First-principles data

We ran r2SCAN shifted to the HSE06 gap on BaP2TeO8 [No. 12] and found that its n∞ is 1.85, its optical dielectric constant is 3.41, its refractive index at 589 nm is 1.89, its long-wavelength refractive-index anisotropy is 0.083, its birefringence at 589 nm is 0.094 and its Abbe number Vd is 24.